(112) slab of tetragonal MoSi₂ with one Ti atom substituted at the Mo site 1.1 Å below its Si-terminated surface
functional: rev-vdW-DF2
remark: this method missed its lab check on pure metals
substitution energy of Ti for Mo relative to bulk Ti and bulk Mo: -0.07 eV
E_seg (vs. equivalent site 5.0 Å deep, negative when this site is preferred): -0.43 eV

substitutional Pt impurity at a lattice site 2.1 Å beneath the (111) surface of Cu
functional: rev-vdW-DF2
remark: this method missed its lab check on pure metals
substitution energy of Pt for Cu relative to bulk Pt and bulk Cu: -0.45 eV
E_seg (vs. equivalent site 4.1 Å deep, negative when this site is preferred): 0.13 eV

P substituting for one Si atom in the outermost atomic layer of Si-terminated PtSi(011), indexed with b < a < c
functional: rev-vdW-DF2
remark: this method missed its lab check on pure metals
energy change on replacing one silicon atom with phosphorus drawn from gaseous PH₃ less 3/2 H₂, the removed atom going to solid silicon: -0.31 eV
E_seg (vs. equivalent site 5.1 Å deep, negative when this site is preferred): -0.96 eV

Cu at an W site in a-WN, averaged over sites
functional: PBEsol on r2SCAN geometries
remark: not checked against measurements; a learned potential made the glass
energy of substitution with Cu and W chemical potentials taken from the bulk elements: 1.33 eV

Sn in place of one Ni atom 3.8 Å below the Si-terminated NiSi2(111) surface
functional: r2SCAN+rVV10 on rescaled rev-vdW-DF2 geometries
remark: the same calculation in rev-vdW-DF2 missed its lab check on pure metals; metastable, as a structure with a displaced host atom lies over 1 eV lower
substitution energy (Sn taken from solid α-Sn, Ni returned to ferromagnetic solid Ni): 5.82 eV

Si at an Ta site in a-Cu₅₀Ta₅₀, averaged over sites
functional: PBEsol on r2SCAN geometries
remark: not checked against measurements; a learned potential made the glass; only 2 sites gave a value
energy of substitution with Si and Ta chemical potentials taken from the bulk elements: -0.70 eV

Si in place of one W atom in the top plane of the W(100) surface
functional: RPBE on rescaled rev-vdW-DF2 geometries
remark: the same calculation in rev-vdW-DF2 missed its lab check on pure metals
substitution energy of Si for W relative to bulk Si and bulk W: -1.52 eV
E_seg (vs. equivalent site 4.6 Å deep, negative when this site is preferred): -2.40 eV

substitutional N impurity at a lattice site 4.6 Å beneath the (100) surface of Mo, relaxed N position: off-site
functional: rev-vdW-DF2
remark: this method missed its lab check on pure metals
energy change on replacing one molybdenum atom with nitrogen drawn from gaseous NH₃ less 3/2 H₂, the removed atom going to solid molybdenum: 2.24 eV

substitutional Ru impurity at a lattice site 4.5 Å beneath the (111) surface of Pd
functional: RPBE on rescaled rev-vdW-DF2 geometries
remark: the same calculation in rev-vdW-DF2 missed its lab check on pure metals
substitution energy of Ru for Pd relative to bulk Ru and bulk Pd: 0.55 eV

Sb in place of one Cu atom 3.5 Å below the Al-terminated θ-CuAl2(001) surface
functional: rev-vdW-DF2
remark: this method missed its lab check on pure metals
energy change on replacing one copper atom with antimony drawn from gaseous SbH₃ less 3/2 H₂, the removed atom going to solid copper: 0.73 eV

substitutional Ta at the Al site 4.4 Å below the Al/Ir-terminated IrAl(110) surface
functional: RPBE on rescaled rev-vdW-DF2 geometries
remark: the same calculation in rev-vdW-DF2 missed its lab check on pure metals
substitution energy of Ta for Al relative to bulk Ta and bulk Al: 1.23 eV

B in place of one Ta atom 3.3 Å below the N-terminated ε-TaN(10-11) surface, B relaxes off the site
functional: RPBE on rescaled rev-vdW-DF2 geometries
remark: the same calculation in rev-vdW-DF2 missed its lab check on pure metals
energy change on replacing one tantalum atom with boron drawn from gaseous BH₃ less 3/2 H₂, the removed atom going to solid tantalum: 2.68 eV

Cl in place of one Si atom 3.1 Å below the Ni-terminated δ-Ni2Si(100) surface, axes b < a < c
functional: BEEF-vdW on rescaled rev-vdW-DF2 geometries
remark: the same calculation in rev-vdW-DF2 missed its lab check on pure metals; the clean slab may be magnetic
reaction energy for substituting Cl for Si, consuming HCl(g) and yielding ½ H₂(g) and Si(s): 4.39 eV

one Ge dopant at a first-layer Pt lattice site of the Pt(111) slab
functional: r2SCAN+rVV10 on rescaled rev-vdW-DF2 geometries
remark: the same calculation in rev-vdW-DF2 missed its lab check on pure metals
substitution energy of Ge for Pt relative to bulk Ge and bulk Pt: -1.41 eV
E_seg (vs. equivalent site 4.6 Å deep, negative when this site is preferred): -0.49 eV

Cl substituting for one Al atom in the outermost atomic layer of Al-terminated Al₃Ta(110), relaxed Cl position: off-site
functional: RPBE on rescaled rev-vdW-DF2 geometries
remark: the same calculation in rev-vdW-DF2 missed its lab check on pure metals
reaction energy for substituting Cl for Al, consuming HCl(g) and yielding ½ H₂(g) and Al(s): 0.15 eV
E_seg (vs. equivalent site 5.3 Å deep, negative when this site is preferred): -4.07 eV

substitutional Cu impurity at a lattice site 4.2 Å beneath the (0001) surface of Ru
functional: BEEF-vdW on rescaled rev-vdW-DF2 geometries
remark: the same calculation in rev-vdW-DF2 missed its lab check on pure metals
substitution energy of Cu for Ru relative to bulk Cu and bulk Ru: 0.80 eV

Al at an W site in a-W₆₄B₂₀N₁₆, averaged over sites
functional: r²SCAN
remark: not checked against measurements; a learned potential made the glass
energy of substitution with Al and W chemical potentials taken from the bulk elements: 0.09 eV

Si_Ru in RuAl(110) (Al/Ru-terminated, site depth 2.1 Å)
functional: rev-vdW-DF2
remark: this method missed its lab check on pure metals
substitution energy of Si for Ru relative to bulk Si and bulk Ru: -0.04 eV
E_seg (vs. equivalent site 4.2 Å deep, negative when this site is preferred): -0.79 eV

Cl_Co in CoAl(110) (Al/Co-terminated, site depth 4.1 Å)
functional: RPBE on rescaled rev-vdW-DF2 geometries
remark: the same calculation in rev-vdW-DF2 missed its lab check on pure metals
formation energy of substitutional Cl on the Co site, with μ_Cl from gas-phase HCl − ½ H₂ and μ_Co from ferromagnetic bulk Co: 5.34 eV

Sn in place of one Si atom in the top plane of the Si-terminated TaSi2(10-12) surface
functional: BEEF-vdW on rescaled rev-vdW-DF2 geometries
remark: the same calculation in rev-vdW-DF2 missed its lab check on pure metals
Sn-for-Si substitution energy vs. α-Sn(s) and Si(s): -0.07 eV
E_seg (vs. equivalent site 4.2 Å deep, negative when this site is preferred): -1.94 eV

Ag_Si defect in the first atomic layer of Si-terminated t-WSi₂(112)
functional: RPBE on rescaled rev-vdW-DF2 geometries
remark: the same calculation in rev-vdW-DF2 missed its lab check on pure metals
substitution energy of Ag for Si relative to bulk Ag and bulk Si: 0.41 eV
E_seg (vs. equivalent site 4.4 Å deep, negative when this site is preferred): -2.59 eV

Au on Zr's site in amorphous Ni50Zr50, mean over sites
functional: PBEsol on r2SCAN geometries
remark: not checked against measurements; a learned potential made the glass; only 2 sites gave a value
energy of substitution with Au and Zr chemical potentials taken from the bulk elements: -0.45 eV

substitutional Ru on one Al site 5.4 Å below the Al-terminated Al₃Ti(110) surface
functional: r2SCAN+rVV10 on rescaled rev-vdW-DF2 geometries
remark: the same calculation in rev-vdW-DF2 missed its lab check on pure metals
substitution energy of Ru for Al relative to bulk Ru and bulk Al: 0.33 eV

N_Si defect 1.4 Å beneath the Si-terminated MnP-type RhSi(011) surface, axis convention b < a < c, N relaxes away from the substitutional site
functional: r2SCAN+rVV10 on rescaled rev-vdW-DF2 geometries
remark: the same calculation in rev-vdW-DF2 missed its lab check on pure metals
energy change on replacing one silicon atom with nitrogen drawn from gaseous NH₃ less 3/2 H₂, the removed atom going to solid silicon: 4.09 eV
E_seg (vs. equivalent site 4.2 Å deep, negative when this site is preferred): -0.73 eV

O_Ni in NiAl(110) (Al/Ni-terminated, site depth 4.2 Å), relaxed O position: off-site
functional: BEEF-vdW on rescaled rev-vdW-DF2 geometries
remark: the same calculation in rev-vdW-DF2 missed its lab check on pure metals
substitution energy E_sub with μ_O = E(H₂O) − E(H₂) in the gas phase and μ_Ni from FM bulk Ni: 1.48 eV

substitutional Mg impurity at a lattice site 5.2 Å beneath the (110) surface of Rh
functional: RPBE on rescaled rev-vdW-DF2 geometries
remark: the same calculation in rev-vdW-DF2 missed its lab check on pure metals
substitution energy of Mg for Rh relative to bulk Mg and bulk Rh: -0.81 eV

substitutional Ga at the Ni site 1.7 Å below the Ni/Si-terminated NiSi(111) surface, indexed with b < a < c
functional: BEEF-vdW on rescaled rev-vdW-DF2 geometries
remark: the same calculation in rev-vdW-DF2 missed its lab check on pure metals; metastable, as the impurity lies lower away from the site
E_f(Ga_Ni) vs. GaH₃(g) − 3/2 H₂(g) and FM solid Ni: 0.47 eV
E_seg (vs. equivalent site 4.0 Å deep, negative when this site is preferred): -0.47 eV

Ag at an Mo site in a-MoN, averaged over sites
functional: PBEsol on r2SCAN geometries
remark: not checked against measurements; a learned potential made the glass
energy of substitution with Ag and Mo chemical potentials taken from the bulk elements: 2.78 eV

substitutional As at the Al site 4.3 Å below the Al/Rh-terminated RhAl(110) surface
functional: BEEF-vdW on rescaled rev-vdW-DF2 geometries
remark: the same calculation in rev-vdW-DF2 missed its lab check on pure metals
energy change on replacing one aluminum atom with arsenic drawn from gaseous AsH₃ less 3/2 H₂, the removed atom going to solid aluminum: 1.93 eV

substitutional F at the Zr site 1.1 Å below the Si-terminated ZrSi₂(021) surface, axes c < a < b, F relaxes off the site
functional: r2SCAN+rVV10 on rescaled rev-vdW-DF2 geometries
remark: the same calculation in rev-vdW-DF2 missed its lab check on pure metals; metastable, as the impurity lies over 1 eV lower away from the site
reaction energy for substituting F for Zr, consuming HF(g) and yielding ½ H₂(g) and Zr(s): 4.45 eV
E_seg (vs. equivalent site 4.6 Å deep, negative when this site is preferred): -0.36 eV

substitutional Mo at the Co site 4.3 Å below the Co/Si-terminated CoSi(100) surface
functional: r2SCAN+rVV10 on rescaled rev-vdW-DF2 geometries
remark: the same calculation in rev-vdW-DF2 missed its lab check on pure metals; the slab may have a lower magnetic state; the clean slab may be magnetic
substitution energy of Mo for Co relative to solid Mo and ferromagnetic bulk Co: 1.97 eV

Br in place of one N atom in the top plane of the TiN(100) surface, relaxed Br position: off-site
functional: rev-vdW-DF2
remark: this method missed its lab check on pure metals
substitution energy (Br taken from gaseous HBr minus ½ H2, N returned to gaseous NH3 minus 3/2 H2): -0.43 eV
E_seg (vs. equivalent site 4.3 Å deep, negative when this site is preferred): -6.90 eV